A neutral bromine-site vacancy (V_Br) in SrCsSbBr6 (No. 149) (relative to the pure elements, supercell of 27 atoms) was studied in r2SCAN, where its ΔEf equals 2.61 eV.
A neutral titanium-site vacancy (V_Ti) (site 2 of 3) in Co3Ti7 (No. 186) (supercell of 40 atoms) was studied in HSE06, where its electronic DOS in a window of about ±0.4 eV centered on the Fermi energy equals 0.750 states/eV per atom.
Within vdW-DF3-opt2, a fluorine-on-nitrogen substitution (F_N) in InN (No. 216) (on 1 of 16 sublattice sites) is found to have a substitutional energy of -2.05 eV.
Within PBEsol, BiLa2O2 (No. 69) is found to have a cell parameter a of 5.702 Å, a cell parameter along the b axis of 5.696 Å, a cell length c of 14.04 Å, a density of 7.555 g/cc, an average nearest-neighbor distance of 2.612 Å and a mean separation ⟨d⟩ between lanthanum and its 4 closest neighbors of 2.350 Å.